r2SCAN gives orthorhombic RhSbTe in Pca2$_{1}$, orthorhombic an electron mass (along a) of 0.73 m_e, an electron mass (along c) of 1.1 m_e and an electron mass (along b) of 1.4 m_e.
r2SCAN predicts that rhombohedral RbBrF$_{2}$ in R-3m, rhombohedral (remark: elastically unstable) has an elastic constant (C11) of 23.6 GPa, an elastic constant (C12) of 12.9 GPa, an elastic constant (C13) of 13.7 GPa, an elastic constant (C33) of 19.8 GPa, an elastic constant (C44) of -1.1 GPa and an elastic constant (C14) of 0.3 GPa.
r2SCAN predicts that monoclinic Ba$_{6}$CuIn$_{2}$N in C2/m, monoclinic has a resistivity times mean free path along worst axis of 56.6 ×10⁻¹⁶ Ω m² and a spin polarisation of current of -55 %.
r2SCAN predicts that monoclinic Rb$_{3}$InO$_{3}$ in C2/m, monoclinic has a field gradient Vzz (In) of 15.3 ×10²¹ V/m², a field gradient's asymmetry (In) of 0.17, a quadrupole coupling size (In) of 285 MHz and a highest NQR line (In) of 47.4 MHz.
r2SCAN gives tetragonal Zr$_{2}$TiPdN in P4/mmm, tetragonal a net moment of 0.17 μB per atom.
r2SCAN gives tetragonal CaRh$_{2}$Si$_{2}$ in I4/mmm, tetragonal a width of hyperbolic range of 0.00 eV and a mean interband ε2 from 800 to 2500 nm of 25.
r2SCAN+U+rVV10 gives orthorhombic TlFeBr$_{3}$ in Pnma, orthorhombic a distance to the next valence band of its spin of 0.01 eV.
r2SCAN predicts that tetragonal ZrPtCu in I4mm, tetragonal has a unscreened plasma energy of free electrons of 4.35 eV, a least unscreened plasma energy over polarisations of 4.11 eV, a lowest plasmon of 12.60 eV, an interband onset of 0.72 eV, a sunlight absorbed by an opaque piece of 53 % and a daylight through a 10 nm film of 27 %.
r2SCAN+rVV10 predicts that orthorhombic MgZn$_{2}$Br$_{6}$·6H$_{2}$O in Immm, orthorhombic has a volume of 15.1 Å³ per atom.
r2SCAN gives monoclinic TiSbS$_{2}$ in C2/c, monoclinic an electrons per atom (filled shells, S 3p) of 4.6 and a band centre from the Fermi level (filled shells, S 3p) of -4.10 eV.
HSE06 predicts that monoclinic PdSnSe$_{4}$ in C2/m, monoclinic has a theoretical least direct gap of 0.91 eV, a theoretical band gap with spin-orbit coupling of 0.32 eV and a theoretical least direct gap with spin-orbit coupling of 0.84 eV.
r2SCAN gives RbNpF5 in C2/c a nearest neighbours (Np–F) of 2.11 Å and a nearest neighbours (Rb–F) of 2.75 Å.
r2SCAN predicts that hexagonal HfMoP in P-62m, hexagonal has a states at the Fermi level of 0.33 per eV per atom.
r2SCAN predicts that trigonal AgBiTeO$_{6}$ in P-31c, trigonal has a reflectance (450 nm) of 15 %, a reflectance (550 nm) of 12 %, a reflectance (633 nm) of 10 % and a reflectance (650 nm) of 11 %.
r2SCAN predicts that rhombohedral Sr$_{6}$Ir$_{5}$O$_{15}$ in R32, rhombohedral has an electrons per atom (filled shells, Ir 5d) of 6.9, a band centre from the valence band top (filled shells, Ir 5d) of -3.64 eV, an electrons per atom (filled shells, O 2p) of 5.0 and a band centre from the valence band top (filled shells, O 2p) of -4.44 eV.
r2SCAN+rVV10 gives monoclinic Ag$_{2}$PoBr$_{8}$ in C2/m, monoclinic a field gradient Vzz (Ag) of 10.7 ×10²¹ V/m², a field gradient's asymmetry (Ag) of 0.43, a field gradient Vzz (Po) of 9.19 ×10²¹ V/m² and a field gradient's asymmetry (Po) of 0.77.